DFT results

Compound, Space group, Functional, Result
rhombohedral CuPd3Se6, R3, r²SCAN, PDOS(EF) of copper 3d orbitals per eV per atom of Cu 0.29; PDOS(EF) of palladium 4d orbitals per eV per atom of Pd 0.38; PDOS(EF) of selenium 4p orbitals per eV per atom of Se 0.51
tetragonal ClLaTe, P4/nmm, r2SCAN+rVV10, me* (∥ ab) 0.35 m₀; electron effective mass along c 0.87 m₀
monoclinic Ga6Sn2Zn, C2/m, r²SCAN, mean Bader charge on zinc atoms -0.12 e; mean Bader charge on gallium atoms 0.04 e; mean Bader charge on tin atoms -0.06 e
monoclinic BiCdCl, Cm, r2SCAN+rVV10 shifted to the HSE06 gap, "n (λ = 589 nm, E nearly ⊥ ab) 3.00; index of refraction for b-polarized light (589 nm) 3.13; index of refraction at 8° to the a-axis for a wavelength of 589 nm 3.66"